First-principles data

RPBE-D3//r²SCAN+rVV10 gives BMe3 adsorbed on hydroxylated anatase TiO2(001), with 4.7 terminal OH per nm² (not dissociated, surface concentration 0.78E14 cm-2) (remark: not checked against measurements; the real surface's reconstruction is left out) an adsorbate binding energy E<sub>b</sub> (more negative = stronger binding) of -0.43 eV.